InBiTe2 (#160) by PET-MAD-S 1.6 (machine-learned potential) (remark: without LO-TO splitting) → top zone-centre optical mode 118 cm⁻¹
SnPtS2Se2 (Imm2) by PET-OMat-S (machine-learned potential) (remark: without LO-TO splitting) → top zone-centre optical mode 304 cm⁻¹